Computed values

Crystal, Space group, Functional, Single-crystal elastic constant C44 [GPa], Single-crystal elastic constant C55 [GPa], Single-crystal elastic constant C66 [GPa], Single-crystal elastic constant C14 [GPa], Single-crystal elastic constant C15 [GPa], Single-crystal elastic constant C16 [GPa]
C₁₄H₁₄CuN₄O₈, "P1̄, #2", r²SCAN+rVV10, 6.7, 15.6, 6.3, -7.1, -5.4, 1.5